When a technetium atom occupying a gallium lattice site in β-gallium oxide (charge +3, spin 1/2, on the Ga site with 4 O at a mean 1.84 Å, about Cs symmetry, nucleus: Tc with 4 O at 1.73 to 1.76 Å, part of the defect and with the most spin) is calculated with PBEsol on HSE06 geometries (remark: not checked against measurements), the ⁹⁹Tc nuclear quadrupole coupling constant (NQCC), eQV_zz/h is -18.8 MHz. When technetium at the zirconium position (Tc_Zr) in monoclinic zirconia in P2_1/c (charge -1, spin 1, about C1 symmetry, nucleus: Tc with 6 O at 2.00 to 2.22 Å, part of the defect and with the most spin) is calculated with DD-PBE0 on HSE06 geometries (remark: not checked against measurements), the ⁹⁹Tc nuclear quadrupole coupling constant (NQCC), eQV_zz/h is -55.8 MHz.